CdZn₂O₃ (Imm2, orthorhombic) was studied in SevenNet-0 (machine-learned potential), where its volume equals 13.8 Å³/atom. Within vdW-DF-cx, a sheet of VSe2 (P-3m1) (2 layers) (remark: not the ground state) is found to have a net moment of 0.16 μB/atom. A neutral native Ga interstitial (Gaᵢ) in ordered Ga₀.₂Al₀.₈Sb (Cm, monoclinic) (supercell size: 30 atoms, reference: pure elements) was studied in MACE-MPA-0 (machine-learned potential), where its defect formation energy equals 1.18 eV. A (010)-oriented surface of ordered In₀.₅Ga₀.₅N (Cm, monoclinic) (6.7 Å thick film) was studied in GGA-PBEsol, where its mean distance to the nearest neighbour equals 1.945 Å, its distance between the film's outermost nuclei equals 5.401 Å and its shortest distance between two atoms equals 1.847 Å. A (010)-oriented surface of PdNiSi₂ (P2₁/m, monoclinic) (10.2 Å thick film) was studied in GGA-PBEsol, where its mean distance to the nearest neighbour equals 2.294 Å, its distance between the film's outermost nuclei equals 8.347 Å and its shortest distance between two atoms equals 2.207 Å. InGa₂As₃ (I4̄m2, tetragonal) was studied in PBE+D3(BJ), where its volume equals 24.8 Å³/atom. Ti₃Ta₂Nb₃C₄ (P3m1, trigonal) was studied in GGA-PBEsol, where its lattice constant a equals 3.069 Å and its lattice constant c equals 19.59 Å. NbZrO4 (P-4m2) (under -2.4% of biaxial strain in the (001) plane) was studied in GGA-PBEsol, where its lattice constant a equals 3.473 Å and its lattice constant c equals 5.132 Å.